{"formula": "InAlNSb", "sg": "P222_1", "xc": "HSEsol", "remark": "doubtful: it relaxed to a cell whose proportions differ from the given one's by over 8%", "theoretical band gap [eV]": 0.0}
{"formula": "Ir5ZnAl4", "sg": "P4/mmm", "xc": "r2SCAN meta-GGA", "lattice constant a [Å]": 2.991, "lattice constant c [Å]": 14.98, "density [g/cm³]": 14.05, "mean distance to the nearest neighbour [Å]": 2.568}
{"formula": "cadmium metastannate", "sg": "P2_1/m", "case": "-1.5% uniaxial strain along [010]", "xc": "r2SCAN meta-GGA", "lattice constant a [Å]": 5.854, "lattice constant b [Å]": 3.204, "lattice constant c [Å]": 8.373, "density [g/cm³]": 6.232, "mean distance to the nearest neighbour [Å]": 2.057, "shortest distance from O to its first shell of neighbours [Å]": 2.006, "measured": "unstrained CdSnO3 (perovskite type, Pnma): density = 7.615 g/cm³ (X-ray cell volume)"}
{"formula": "BaSrPdAg", "sg": "F-43m", "xc": "HSE06 hybrid DFT", "bulk modulus [GPa]": 30}
{"formula": "Sc3O4Br", "sg": "P4/mmm", "xc": "optB86b-vdW", "volume [Å³ per atom]": 14}
{"formula": "RuCo2Ga3", "sg": "P4/mmm", "xc": "r2SCAN meta-GGA", "volume [Å³ per atom]": 12}
{"formula": "Y3Ni2Au", "sg": "P4/mmm", "xc": "PET-OMat-S (machine-learned potential)", "elastic constant C44 [GPa]": 31.28, "Poisson's ratio (Hill average)": 0.329, "longitudinal speed of sound in a polycrystal [km/s]": 4.055, "transverse speed of sound in a polycrystal [km/s]": 2.049, "elastic Debye temperature [K]": 249.4}
{"formula": "Rb2LiTcO4", "sg": "I-4", "xc": "r2SCAN-L", "mean electron effective mass [electron masses]": 2.20}
{"formula": "Pt2AuIn", "sg": "P4/mmm", "xc": "HSE06 hybrid DFT", "density of states within about 0.2 eV of the Fermi level [states/eV per atom]": 0.159, "mean Fermi velocity [10⁵ m/s]": 6.639}
{"formula": "Pb4SSe3", "sg": "Pmmm", "xc": "PET-MAD-S 1.6 (machine-learned potential)", "volume [Å³ per atom]": 29}
{"formula": "Mg3BAsO3", "sg": "P6_3/mmc", "xc": "DFT (PBEsol)", "hole mass (harmonic mean over directions) [m_e]": 0.191}
{"formula": "Cs2PbBrI3", "sg": "Immm", "case": "-0.8% biaxial strain in the (001) plane", "xc": "r2SCAN meta-GGA", "volume [Å³ per atom]": 51}
{"formula": "InGa3Al3As7", "sg": "R3m", "xc": "r2SCAN meta-GGA", "lattice constant a [Å]": 4.054, "lattice constant c [Å]": 69.65, "density [g/cm³]": 4.671, "mean distance to the nearest neighbour [Å]": 2.465}
{"formula": "HfPt5", "sg": "Cmmm", "xc": "DFT (PBEsol)", "remark": "without LO-TO splitting", "highest zone-center phonon frequency [cm⁻¹]": 176}
{"formula": "YRhZn", "sg": "Cmcm", "xc": "PET-OMAD-S (machine-learned potential)", "volume [Å³ per atom]": 18}
{"formula": "PdAgO2", "sg": "Pmmm", "case": "+2% biaxial strain in the (001) plane, other dimensions held", "xc": "r2SCAN meta-GGA", "mean distance to the nearest neighbour [Å]": 2.068, "shortest distance from Pd to its first shell of neighbours [Å]": 2.023, "longest distance from Pd to its first shell of neighbours [Å]": 2.023}
{"formula": "SrLa2Te2F4", "sg": "I4/mmm", "xc": "HSE06 hybrid DFT", "remark": "without LO-TO splitting", "highest zone-center phonon frequency [cm⁻¹]": 357}
{"formula": "Ba4Ag", "sg": "Pm-3m", "xc": "vdW-DF-C09", "formation energy [eV per atom]": 0.1}
{"formula": "Sc3AgZn3Si2", "sg": "P-62m", "xc": "r2SCAN meta-GGA", "density of states within about 0.2 eV of the Fermi level [states/eV per atom]": 0.235}
{"formula": "YScCu2", "sg": "Fm-3m", "xc": "HSE06 hybrid DFT", "bulk modulus [GPa]": 76}
{"formula": "CaZn2Cu4", "sg": "I4/mmm", "xc": "r2SCAN-L", "remark": "doubtful: it includes the strain energy of another functional's geometry", "formation energy [eV per atom]": -0.1}
{"formula": "orthorhombic perovskite SZO", "sg": "Pnma", "xc": "DFT (PBEsol)", "lowest optical phonon at the zone centre (negative if imaginary) [cm⁻¹]": 94.52, "mean electronic relative permittivity": 4.667, "long-wavelength refractive index (mean over directions)": 2.160}
{"formula": "ordered SrS0.5Te0.5", "sg": "R3m", "xc": "WC", "theoretical smallest direct gap [eV]": 2.064}
{"formula": "Sr4PdPt3As4", "sg": "C2", "xc": "MACE-MPA-0 (machine-learned potential)", "transverse speed of sound in a polycrystal [km/s]": 1.941, "elastic Debye temperature [K]": 224.6}
{"formula": "rubidium tellurite", "sg": "P321", "case": "-1.5% biaxial strain in the (0001) plane", "xc": "r2SCAN meta-GGA", "lowest optical phonon at the zone centre (negative if imaginary) [cm⁻¹]": 62.26}
{"formula": "ordered BaZn2Al0.5Ga0.5In", "sg": "Amm2", "xc": "AM05", "remark": "doubtful: it includes the strain energy of another functional's geometry", "formation energy [eV per atom]": -0.2}
{"formula": "copper thiophosphate", "sg": "P-43m", "xc": "r2SCAN meta-GGA", "density [g/cm³]": 4.230, "mean distance to the nearest neighbour [Å]": 2.171, "lattice constant a [Å]": 5.159, "mean distance from the P site to its 4 nearest neighbours [Å]": 2.105}
{"formula": "Sr4HfPbO8", "sg": "P2/m", "xc": "r2SCAN meta-GGA", "mean electron effective mass [electron masses]": 0.56}
{"formula": "ordered Zr0.5Ti0.5Te2", "sg": "P2/m", "case": "-3% uniaxial strain along [001], other dimensions held", "xc": "rVV10", "remark": "without LO-TO splitting", "highest zone-center phonon frequency [cm⁻¹]": 236}
{"formula": "HfSeTe", "sg": "P3m1", "case": "+2% biaxial strain in the (0001) plane", "xc": "r2SCAN+rVV10", "theoretical smallest direct gap [eV]": 1.052}
{"formula": "CuPt-ordered GaAlAs2", "sg": "R3m", "case": "at 2 GPa", "xc": "r2SCAN meta-GGA", "remark": "without LO-TO splitting", "highest zone-center phonon frequency [cm⁻¹]": 375}
{"formula": "Zn2BiS", "sg": "R-3m", "xc": "SevenNet-l3i5 (machine-learned potential)", "volume [Å³ per atom]": 21}